Computed values

When the reaction O-H* + HfCl4 → O-HfCl3* + HCl at a full inhibitor layer of octylphosphonic acid (bound by OctPO3H2 + OH* → PC8H17O3* + H* + H2O; 5.0 per nm²) on amorphous HfO2 with 6.7 OH per nm² (1.19 nm² cell, gas at 10 Pa) is calculated with transition-state theory on rev-vdW-DF2//r2SCAN+rVV10 (remark: not checked against measurements; a surface atom is drawn up, over an unknown barrier; from a constrained structure, not a true saddle; one patch of a glass that a learned potential made; the reference layer relaxed to a lower form; with estimated vibrations), the log10[k(250 °C)/s⁻¹] for the adsorbed precursor state reacting is -42.2.